DFT results

We ran r2SCAN meta-GGA on a film, in (10-10) orientation, of MgO<sub>6</sub>Sc<sub>2</sub>Sn (thickness: approx. 9 Å, indexing: ordered cell, substitution: Ga for outermost Sc) and found that its E<sub>vac</sub> − E<sub>CBM</sub> is 4.8 eV.
When a (001) film of AgBS2 (about 9 Å thick (on the ordered crystal's own axes), with O for the outermost S) is calculated with HSE12, the E<sub>vac</sub> − E<sub>CBM</sub> is 3.9 eV.
When the (101) surface of Ca3Ga2O6 in I4/mmm (11.1 Å film) is calculated with r²SCAN+D3(BJ)-ATM, the E<sub>vac</sub> − E<sub>CBM</sub> is 3.0 eV.
We ran LAK on the (110) surface of MgHN in Ama2 (3.5 Å film) and found that its E<sub>vac</sub> − E<sub>CBM</sub> is 2.5 eV.
We ran HSE06 hybrid DFT on a (101) slab of Ag<sub>2</sub>Br<sub>4</sub>Hg in #121 (thickness t = 5.4 Å) and found that its E<sub>vac</sub> − E<sub>CBM</sub> is 4.0 eV.
When a (001) slab of cotunnite-type F<sub>2</sub>Mn in #62 (thickness t = 3.4 Å) is calculated with HSE06 hybrid DFT (remark: not the ground state), the E<sub>vac</sub> − E<sub>CBM</sub> is 2.7 eV.
We ran r2SCAN meta-GGA on a (010) slab of Sc<sub>2</sub>Se<sub>3</sub> in #11 (thickness t = 9.5 Å) and found that its E<sub>vac</sub> − E<sub>CBM</sub> is 4.3 eV.
When a 2D sheet of BrCrSe in #156 (thickness of 3 layers) is calculated with rVV10 (remark: doubtful), the E<sub>vac</sub> − E<sub>CBM</sub> is 4.2 eV.